Calculated properties

Q: What does ωB97M-V//r2SCAN+rVV10 give for Al(NMe2)3 adsorbed on hydroxylated monoclinic HfO2(-111), with 2.3 terminal OH and 2.3 bridging OH per nm² (coverage 0.76 per nm², intact) (remark: not checked against measurements; counts from the monomer, though the vapour can be largely dimers)?
A: The adsorption energy E_ads (negative = exothermic) is -3.71 eV.

Q: What does RPBE//rev-vdW-DF2 give for the reaction AlH(EtCp)* → AlH* + (EtCp)* on Al/Co-terminated CoAl(110) (remark: may include the slab's own magnetism; no saddle, and the path may rise further)?
A: The E_max(proposed path) − E(adsorbed reactant) is 0.61 eV.

Q: What does optB88-vdW//rev-vdW-DF2 give for the dissociation step SiBrN(CH3)2(a) → N(CH3)2(a) + SiBr(a) on the Si-terminated (10-11) slab of hexagonal MoSi2 (remark: the same calculation in rev-vdW-DF2 missed its lab check; the saddle has no imaginary mode on a rigid slab; the surface itself rearranges)?
A: The barrier height from the adsorbed reactant to the transition state is 0.35 eV.

Q: What does r2SCAN+rVV10 + spin-orbit coupling give for K adatom on free-standing monolayer InSe (remark: a shallow level, mostly set by the cell's size; depends on the cell's size; such values missed their lab check)?
A: The (1+/0) donor level above the valence band is 1.71 eV, the (1+/0) donor level below the conduction band is 0.34 eV and the defect level ε(+1/0) with respect to the vacuum level is -4.53 eV.

Task: estimate the r2SCAN+rVV10 result for H2 adsorbed on O-Mo(NMe2)3* on amorphous SiO2 (4.1 OH nm⁻²) formed from Mo(NMe2)4 and O-H* by HNMe2 elimination (1.45 nm² cell) (remark: not checked against measurements; one patch of a glass that a learned potential made; the adsorbed molecule has a nearly broken bond; the slab has a lower form).
Answer: adsorption energy for molecular (undissociated) adsorption, negative if favourable -0.18 eV

Q: What does rev-vdW-DF2 give for CH2C(O)CHCHCHCH adsorbed on Ir(211)?
A: The net Bader charge of the adsorbate is -0.62 e, the Δφ on adsorption at 1.09 nm² per adsorbate is -0.79 eV and the highest harmonic wavenumber of the adsorbate is 3049 cm^-1.

Task: estimate the harmonic transition-state theory on RPBE//rev-vdW-DF2 result for the reaction MoO(CH2CHCH2)* → MoO* + CH2CHCH2* on Mo(110) (remark: no saddle, as the path falls straight to the products).
Answer: log₁₀ of the forward rate constant k_f (s⁻¹) at 200 °C -1.3, log₁₀ of the forward rate constant k_f (s⁻¹) at 300 °C 1.1, log₁₀ of the forward rate constant k_f (s⁻¹) at 400 °C 2.7 and log10 of the reverse reaction rate per site in s⁻¹ at unit coverages and 300 °C 5.3

Q: What does PBEsol + Boltzmann transport with a constant relaxation time give for LiIr3 in Imm2, #44 (r2SCAN structure, axes a < c < b) (remark: the same calculation in r2SCAN missed its lab check on Hall coefficients for a constant mean free path)?
A: The weak-field ordinary Hall coefficient at 295 K with the magnetic field along the a axis is 1.91 ×10⁻¹⁰ m³/C, the low-field ordinary Hall constant at 295 K for a field applied along the b direction (positive if hole-like) is 0.470 ×10⁻¹⁰ m³/C, the initial slope dρ_H/dB of the ordinary Hall resistivity at 295 K for B ∥ c (negative if electron-like) is 2.13 ×10⁻¹⁰ m³/C and the directionally averaged low-field Hall coefficient R_0 at T = 295 K is 1.50 ×10⁻¹⁰ m³/C.

Task: estimate the RPBE result for the hcp Re(0001) / hcp Ru(0001) junction (listed from the bottom up, strained by up to 1%, close-packed rows parallel) (remark: the same calculation in r2SCAN missed its lab check; an idealized interface).
Answer: adhesion work of Ru atop Re 5.12 J/m²

Q: What does r2SCAN on HSE06 geometries give for a Si substitutional on Zr in monoclinic ZrO2 (charge -1, spin 1/2, about C1 symmetry, nucleus: O with 1 Si at 1.67 Å and 2 Zr at 2.12 to 2.20 Å, 1.67 Å from the atom with the most spin)?
A: The ¹⁷O quadrupole coupling constant is -2.70 MHz and the Voronoi spin population of the atom is 0.054 electrons.

Task: estimate the r²SCAN result for a regular Al-O bond near the interface of amorphous Al2O3 on amorphous InGaZnO4 (0.3 Å into the amorphous InGaZnO4 from interface 1, total charge 0, reaction: among the atoms of Al-O + HF, a step that breaks In-O, In-O, In-O, In-O, In-O, O-Al and O-H and forms In-F, In-O, In-O, In-O, In-O, O-Al and O-H) (remark: one path at one site in one model; may include a change elsewhere in the stack; not checked against measurements).
Answer: ΔE = E_final − E_initial 0.23 eV

Task: estimate the HSE06 on r2SCAN geometries result for an In atom (bonded to 5 O; 3.43 Å from the defect) at interstitial H (charge -1; as H on metal; nearest metals Zn at 1.7 Å, Ga at 1.7 Å, Ga at 3.1 Å, In at 3.4 Å and In at 3.4 Å) in amorphous InGaZnO4 (remark: such values missed their lab check, which had only other elements; a learned potential made the glass; usually not the lowest form at this charge; includes a lasting rearrangement of the glass).
Answer: ¹¹⁵In nuclear quadrupole coupling constant (C_Q) 261 MHz

Q: What does ωB97M-V//ωB97X-D3(BJ) give for the gas-phase ligand-exchange reaction IrCl(CO)3 + AlH3 → IrH(CO)3 + AlH2Cl (remark: not checked against measurements)?
A: The heat of reaction ΔH at 298 K is -94.5 kJ/mol, the ΔG of reaction at 100 °C and 1 bar is -102.5 kJ/mol, the ΔG of reaction at 200 °C and 1 bar is -104.9 kJ/mol, the ΔG of reaction at 300 °C and 1 bar is -107.3 kJ/mol and the ΔG of reaction at 400 °C and 1 bar is -109.8 kJ/mol.

Q: What does ωB97M-V/SMD//B3LYP-D4 with no outer waters give for aqueous [MoO2(O2)2]²⁻ (roughly pentagonal pyramidal, singlet, ligand bound by 4 O; ligand, in any protonation state: peroxide)?
A: The Mo IAO atomic charge is 1.81 e, the ⟨q_IAO(O2)⟩ per ligand is -1.09 e and the IAO atomic charge averaged over the oxo O atoms is -0.81 e.

Q: What does r2SCAN+rVV10 give for a free-standing (001) film of 2 cation layers cut from monoclinic (P21/c) Hf0.5Zr0.5O2 (Hf and Zr in alternate planes, with 2 × (O replaced by 2 F) on each face per 27 Å² cell) (remark: not checked against measurements)?
A: The eff. coordination no., cation layer 1 from the higher-vacuum-level side is 6.6 and the eff. coordination no., cation layer 2 from the higher-vacuum-level side is 6.5.

Q: What does GGA-PBEsol give for polar o-ZrO2 with 3.12% of the cations replaced by Ba and 1.56% of the O sites left vacant as compensation ((111) film at -2% biaxial strain, one quasi-random Zr31BaO63 cell, single domain, axis 1 the long one and 3 along the polarization as counted from fluorite) (remark: not checked against measurements)?
A: The elastic stiffness constant C11 is 385 GPa, the elastic stiffness constant C22 is 344 GPa, the elastic stiffness constant C33 is 332 GPa, the elastic stiffness constant C23 is 114 GPa, the elastic stiffness constant C13 is 123 GPa and the elastic stiffness constant C12 is 157 GPa.

Task: estimate the DD-PBE0 on HSE06 geometries result for C on N's site next to a vacancy of N in β-Si3N4 in P63/m (charge +1, spin 1/2, on the N site with 3 Si at a mean 1.74 Å and the N site with 3 Si at a mean 1.74 Å, about C1 symmetry, nucleus: Si with 3 N at 1.73 to 1.75 Å and 1 C at 1.85 Å, 1.85 Å from the atom with the most spin) (remark: this charge is never the stable one; the isotropic part lacks core polarization).
Answer: ²⁹Si isotropic hf coupling (A_xx + A_yy + A_zz)/3 35.6 MHz and ²⁹Si anisotropic HFCC A_aniso (A∥ = A_iso + 2A_aniso) -0.97 MHz

Q: What does ωB97M-V//PBE0-D3(BJ) give for the gas-phase reaction Ge(NEt2)4 + H2O → Ge(NEt2)3(OH) + HNEt2 (remark: not checked against measurements)?
A: The heat of reaction at 298 K (ΔH, negative if exothermic) is -24.0 kJ/mol, the free energy change ΔG for the reaction at 298 K, 1 bar is -41 kJ/mol, the free energy change ΔG for the reaction at 500 K, 1 bar is -53 kJ/mol and the free energy change ΔG for the reaction at 700 K, 1 bar is -65 kJ/mol.

Task: estimate the GGA-PBEsol result for iridium atoms randomly occupying silicon lattice sites in IrSi in Pnma, #62 (3.0 per 100 lattice sites, or 6% of the Si sites) (remark: a cell changed shape, which a film might not allow).
Answer: electronic density of states at the Fermi energy, N(E_F) 0.39 states/(eV atom)

Q: What does ωB97M-V//ωB97X-D3(BJ) give for the gas-phase silylation WBr5 + SiH4 → W(SiH3)Br4 + HBr (remark: a structure keeps a stray imaginary mode)?
A: The ratio of the Eckart tunneling-corrected to the uncorrected rate constant for the highest TS at 100 °C is 1.1, the ratio of the Eckart tunneling-corrected to the uncorrected rate constant for the highest TS at 200 °C is 1.1, the ratio of the Eckart tunneling-corrected to the uncorrected rate constant for the highest TS at 300 °C is 1 and the ratio of the Eckart tunneling-corrected to the uncorrected rate constant for the highest TS at 400 °C is 1.

Task: estimate the transition-state theory on ωB97M(2)//PBE0-D3(BJ) result for the gas-phase reaction P(NMe2)3 + HF → PF(NMe2)2 + HNMe2 (remark: not checked against measurements; the barrier from the reactants' complex may be much higher).
Answer: lg(k′/s⁻¹) at 200 °C and 100 Pa coreactant partial pressure, pseudo-first-order -4.9, lg(k′/s⁻¹) at 300 °C and 100 Pa coreactant partial pressure, pseudo-first-order -3.6 and lg(k′/s⁻¹) at 400 °C and 100 Pa coreactant partial pressure, pseudo-first-order -2.7

Q: What does HSE give for wurtzite-type AlN with dysprosium substituted on 4.17% of the cation sites (stress-free, one quasi-random Al46Dy2N48 cell)?
A: The clamped static relative permittivity perpendicular to the c axis is 8.06 and the static relative permittivity ε_r along c at constant strain is 9.60.

Task: estimate the HISS result for a substitutional fluorine impurity (F_O) in an amorphous oxide of Ga and Zn in the atomic ratio 1:5 (at an O site originally bonded to Ga at 1.82 Å, Ga at 1.84 Å, Zn at 1.98 Å) (remark: a learned potential made the glass; not checked against measurements; one site in one model; the ion has left its site, so it's more like an interstitial near a neutral vacancy).
Answer: (1+/1−) transition level below the conduction band 0.10 eV

Task: estimate the rev-vdW-DF2 result for the reaction SiHCH3* → CH3* + SiH* on Ni-terminated δ-Ni2Si(100) (axes b < a < c).
Answer: breaking C-Si bond distance at the TS 2.71 Å, magnitude of the TS imaginary frequency with the slab atoms held fixed 92 cm^-1, transition-state net Bader charge of the adsorbate 0.26 e and E_ZPE(TS) − E_ZPE(IS) -0.06 eV